{"formula": "trigonal B2NP", "sg": "No. 156", "xc": "PBE0", "calculated smallest direct gap [eV]": 2.685}